Calculated properties

According to harmonic transition-state theory on RPBE//rev-vdW-DF2, the reaction PtCl2(CO)2* → PtCl(CO)2* + Cl* on Si-terminated PtSi(011) (axes b < a < c) precovered with 15.8 Si per nm² (periodic surface cell of 1.58 square nanometres) (remark: the surface itself rearranges; an adsorbed state may be short-lived; the barrier may be too high, as the path starts above the reactants' lowest state; the saddle has no imaginary mode on a rigid slab; the search may have missed a lower arrangement of the layer; the saddle is mainly another motion than the bond's breaking; may be too fast, as any rise to the separated fragments isn't counted) has a base-10 logarithm of the forward reaction rate constant in s⁻¹ at 200 °C of 10.6, a base-10 logarithm of the forward reaction rate constant in s⁻¹ at 300 °C of 11.1 and a base-10 logarithm of the forward reaction rate constant in s⁻¹ at 400 °C of 11.5.

At the harmonic transition-state theory on rev-vdW-DF2 level, the reaction SiH2Cl2* → SiHCl2* + H* on Si-terminated Mo3Si(110) precovered with 14.8 F per nm² (1.35 nm² cell) (remark: this method missed its lab check on clean surfaces' barriers; the surface itself rearranges; the layer rearranges into a lower form than its reference; it may split as it lands; the layer has a lower arrangement that the search missed; counts from the reactant's rearranged layer; may include a further rebuilding of the surface) shows a base-10 logarithm of the forward reaction rate constant in s⁻¹ at 200 °C of -3.6, a base-10 logarithm of the forward reaction rate constant in s⁻¹ at 300 °C of -1.0 and a base-10 logarithm of the forward reaction rate constant in s⁻¹ at 400 °C of 0.9.

According to harmonic transition-state theory on rev-vdW-DF2, the reaction Al(acac)I* → AlI* + acac* on Al/Cu-terminated η2-CuAl(001) (axes b < c < a) (acac: acetylacetonate) (remark: this method missed its lab check on barriers) has a base-10 logarithm of the forward reaction rate constant in s⁻¹ at 200 °C of -2.4, a base-10 logarithm of the forward reaction rate constant in s⁻¹ at 300 °C of 0.7, a base-10 logarithm of the forward reaction rate constant in s⁻¹ at 400 °C of 2.9 and a 300 °C reverse rate constant per site at unit coverages, log10(k/s⁻¹) of 7.0.

At the harmonic transition-state theory on RPBE//rev-vdW-DF2 level, the bond-breaking step that turns adsorbed SiIOCH(CH<sub>3</sub>)<sub>2</sub> into adsorbed SiOCH(CH<sub>3</sub>)<sub>2</sub> plus iodine adatom on Si/Ti-terminated Ti<sub>5</sub>Si<sub>3</sub>(0001) (remark: the program warned about an electronic state) shows a base-10 logarithm of the forward reaction rate constant in s⁻¹ at 200 °C of 5.2, a base-10 logarithm of the forward reaction rate constant in s⁻¹ at 300 °C of 6.5, a base-10 logarithm of the forward reaction rate constant in s⁻¹ at 400 °C of 7.5 and a 300 °C reverse rate constant per site at unit coverages, log10(k/s⁻¹) of -0.1.

According to harmonic transition-state theory on r2SCAN+rVV10//rev-vdW-DF2, RhCl(PF3)2* → RhCl(PF3)* + PF3* on Rh(111) precovered with 10.2 O atoms/nm² (periodic surface cell of 1.57 square nanometres) (remark: the same calculation in rev-vdW-DF2 missed its lab check on clean surfaces' barriers; the barrier may be too high, as the path starts above the reactants' lowest state; the slab's lower magnetic state isn't used; may be too fast, as any rise to the separated fragments isn't counted) has a base-10 logarithm of the forward reaction rate constant in s⁻¹ at 200 °C of 3.0, a base-10 logarithm of the forward reaction rate constant in s⁻¹ at 300 °C of 4.7, a base-10 logarithm of the forward reaction rate constant in s⁻¹ at 400 °C of 5.8 and a common logarithm of the reaction probability per surface collision from the gas phase at 300 °C, layer blocking not included of 0.0.

At the harmonic transition-state theory on r2SCAN+rVV10//rev-vdW-DF2 level, the reaction Mo(PhEt)2* + O* → Mo(PhEt)* + cyclo[C(CH2CH3)(O)CHCHCHCHCH]* on Mo(110) precovered with 9.1 O per nm² (1.75 nm² cell, PhEt: ethylbenzene) (remark: the same calculation in rev-vdW-DF2 missed its lab check on clean surfaces' barriers; includes a transfer of charge that depends on the cell, and is probably overstated; the path may rise further; only an estimate, as no saddle converged; may be too fast, as any rise to the separated fragments isn't counted) shows a log10 of the site-normalized forward rate constant in s⁻¹ at unit coverages, 200 °C of -4.9, a log10 of the site-normalized forward rate constant in s⁻¹ at unit coverages, 300 °C of -1.9 and a log10 of the site-normalized forward rate constant in s⁻¹ at unit coverages, 400 °C of 0.2.

At the harmonic transition-state theory on optB88-vdW//rev-vdW-DF2 level, the reaction BH2OC(CH3)(CHC(CH3)(O))* → BHOC(CH3)(CHC(CH3)(O))* + H* on Ir(111) (remark: the same calculation in rev-vdW-DF2 missed its lab check on barriers; a lower, chelated state may have been missed; the barrier may be far too high, as the path may not begin at the reactant's lowest pose; an earlier saddle may be higher) shows a base-10 logarithm of the forward reaction rate constant in s⁻¹ at 200 °C of 10.0, a base-10 logarithm of the forward reaction rate constant in s⁻¹ at 300 °C of 10.5 and a base-10 logarithm of the forward reaction rate constant in s⁻¹ at 400 °C of 10.9.

At the harmonic transition-state theory on r2SCAN+rVV10//rev-vdW-DF2 level, the reaction tmeda* → CH3N(CH2)CH2CH2N(CH3)CH3* + H* on Al-terminated Ni2Al3(10-11) (tmeda: tetramethylethylenediamine) (remark: the same calculation in rev-vdW-DF2 missed its lab check on barriers) shows a base-10 logarithm of the forward reaction rate constant in s⁻¹ at 200 °C of 0.4, a base-10 logarithm of the forward reaction rate constant in s⁻¹ at 300 °C of 2.6, a base-10 logarithm of the forward reaction rate constant in s⁻¹ at 400 °C of 4.1, a 300 °C reverse rate constant per site at unit coverages, log10(k/s⁻¹) of -3.6 and a reactive sticking coefficient at 300 °C (log10) of -2.1.

According to harmonic transition-state theory on RPBE//rev-vdW-DF2, the elementary step WOF<sub>4</sub>* → WF<sub>4</sub>* + O* on the Si termination of tetragonal WSi<sub>2</sub>(112) at 6.4 nm⁻² Cl precoverage (slab area 1.24 × 10⁻¹⁴ cm² per cell) (remark: the surface itself rearranges; the layer has a lower arrangement that the search missed; the saddle has no imaginary mode on a rigid slab; may include a further rebuilding of the surface; may be too fast, as any rise to the separated fragments isn't counted; the reactant is unbound in this method, so this means little) has a base-10 logarithm of the forward reaction rate constant in s⁻¹ at 200 °C of -19.9, a base-10 logarithm of the forward reaction rate constant in s⁻¹ at 300 °C of -14.5 and a base-10 logarithm of the forward reaction rate constant in s⁻¹ at 400 °C of -10.6.

At the harmonic transition-state theory on rev-vdW-DF2 level, the reaction Co(iPr-amd)* → Co(CH3CH(CH3)NC(CH2)NCH(CH3)CH3)* + H* on Co/Si-terminated CoSi2(110) (iPr-amd: N,N'-diisopropylacetamidinate) (remark: this method missed its lab check on barriers; a much lower path may exist) shows a base-10 logarithm of the forward reaction rate constant in s⁻¹ at 200 °C of -3.9, a base-10 logarithm of the forward reaction rate constant in s⁻¹ at 300 °C of -1.1, a base-10 logarithm of the forward reaction rate constant in s⁻¹ at 400 °C of 0.9 and a 300 °C reverse rate constant per site at unit coverages, log10(k/s⁻¹) of 2.9.

According to harmonic transition-state theory on RPBE//rev-vdW-DF2, the reaction TaCp2(NH)* → TaCp(NH)* + (Cp)* on N-terminated ε-TaN(10-11) (remark: the barrier may be far too high, as the path may not begin at the reactant's lowest pose; an earlier saddle may be higher) has a base-10 logarithm of the forward reaction rate constant in s⁻¹ at 200 °C of 12.1, a base-10 logarithm of the forward reaction rate constant in s⁻¹ at 300 °C of 12.5, a base-10 logarithm of the forward reaction rate constant in s⁻¹ at 400 °C of 12.9 and a 300 °C reverse rate constant per site at unit coverages, log10(k/s⁻¹) of 4.0.

At the harmonic transition-state theory on rev-vdW-DF2 level, the reaction H2* → 2 H* on Si-terminated TaSi2(10-12) precovered with 9.2 Cl per nm² (1.53 nm² cell) (remark: this method missed its lab check on clean surfaces' barriers; the surface itself rearranges; the layer rearranges into a lower form than its reference; the layer has a lower arrangement that the search missed; counts from the reactant's rearranged layer; the top may be too high, as its layer is in a higher form than the reactant's; may include a further rebuilding of the surface; the layer is metastable; getting through the layer probably has a higher barrier) shows a base-10 logarithm of the forward reaction rate constant in s⁻¹ at 200 °C of 4.8, a base-10 logarithm of the forward reaction rate constant in s⁻¹ at 300 °C of 5.6 and a base-10 logarithm of the forward reaction rate constant in s⁻¹ at 400 °C of 6.1.

According to harmonic transition-state theory on r2SCAN+rVV10//rev-vdW-DF2, the reaction RhCl(CO)2* → RhCl(CO)* + CO* on Si-terminated MnP-type RhSi(011) (axes b < a < c) precovered with 7.6 I per nm² (slab area 1.58 × 10⁻¹⁴ cm² per cell) (remark: the same calculation in rev-vdW-DF2 missed its lab check on clean surfaces' barriers; the layer rearranges into a higher form than its reference, and a lower one may exist; may be too fast, as any rise to the separated fragments isn't counted) has a base-10 logarithm of the forward reaction rate constant in s⁻¹ at 200 °C of -4.3, a base-10 logarithm of the forward reaction rate constant in s⁻¹ at 300 °C of -1.7, a base-10 logarithm of the forward reaction rate constant in s⁻¹ at 400 °C of 0.2 and a common logarithm of the reaction probability per surface collision from the gas phase at 300 °C, layer blocking not included of -7.1.

According to harmonic transition-state theory on rev-vdW-DF2, the reaction TiCpCl3* + SiH3* → TiCpCl2* + SiH3Cl* on Si/Ti-terminated C54-TiSi2(131) (axes a < b < c) (remark: this method missed its lab check on barriers; a much lower path may exist) has a log10 of the site-normalized forward rate constant in s⁻¹ at unit coverages, 200 °C of -8.7, a log10 of the site-normalized forward rate constant in s⁻¹ at unit coverages, 300 °C of -5.0, a log10 of the site-normalized forward rate constant in s⁻¹ at unit coverages, 400 °C of -2.4 and a 300 °C reverse rate constant per site at unit coverages, log10(k/s⁻¹) of -8.3.

At the harmonic transition-state theory on optB88-vdW//rev-vdW-DF2 level, the reaction cyclo[C(CC)CCHCHCH]* → CCHCHCHCCC* on Al/Ru-terminated RuAl(110) (remark: the same calculation in rev-vdW-DF2 missed its lab check on barriers) shows a base-10 logarithm of the forward reaction rate constant in s⁻¹ at 200 °C of 5.0, a base-10 logarithm of the forward reaction rate constant in s⁻¹ at 300 °C of 6.6, a base-10 logarithm of the forward reaction rate constant in s⁻¹ at 400 °C of 7.7 and a base-10 logarithm of the reverse reaction rate constant in s⁻¹ at 300 °C of 5.1.

At the harmonic transition-state theory on optB88-vdW//rev-vdW-DF2 level, the Hf(HBr)(NH<sub>2</sub>)Br<sub>2</sub>* fragmentation step giving Hf(NH<sub>2</sub>)Br<sub>2</sub>* + HBr* on a HfN(100) slab with an Hf/N mixed termination (remark: the same calculation in rev-vdW-DF2 missed its lab check on barriers; a structure isn't fully relaxed; a bond is so stretched that an adsorbate may be little more than its pieces; freeing the products takes more than this barrier; the barrier may be far too high, as the path may not begin at the reactant's lowest pose; only an estimate, as no saddle converged; a reactant or product has no intact minimum) shows a base-10 logarithm of the forward reaction rate constant in s⁻¹ at 200 °C of 7.1, a base-10 logarithm of the forward reaction rate constant in s⁻¹ at 300 °C of 8.0 and a base-10 logarithm of the forward reaction rate constant in s⁻¹ at 400 °C of 8.6.